DFT results

At the hybrid DFT (HSE06) level, a Mn substitutional on La in amorphous lanthanum-oxygen (40 at.% La and 60 at.% O) (mean over sites) (remark: this method failed its lab check; a learned potential made the glass) shows an effective on-site correlation energy U at charge +1 of 0.14 eV and an effective on-site correlation energy U at charge 0 of 1.21 eV.
At the hybrid DFT (HSE06) level, a F substitutional on O in amorphous aluminum-hafnium-oxygen (25 at.% Al, 12.5 at.% Hf and 62.5 at.% O) (mean over sites) (remark: this method failed its lab check; a learned potential made the glass; only 1 of 6 sites gave a value) shows an effective on-site correlation energy U at charge 0 of 0.34 eV.